Formula	Space group	Method	Magnetization M [Bohr magnetons per atom]
SrAlBS4	P4/nbm	DFT-PBE	0.0
TiNb5Ni2Si6	Imm2	DFT-r2SCAN	0.0
LaPdBi	P4/nmm	r2SCAN+rVV10	0.0
MgPd2Tl	Fm-3m	r2SCAN+rVV10	0.0